CuAgAl10 in C2/m by DFT (r2SCAN) -> mean Ag–neighbor distance (12 nearest neighbors) 2.778 Å, mean Cu–neighbor distance (12 nearest neighbors) 2.755 Å
Lu3Pd6Ag2Au in C2/m by DFT (r2SCAN) -> mean Ag–neighbor distance (12 nearest neighbors) 2.902 Å, mean Au–neighbor distance (12 nearest neighbors) 2.897 Å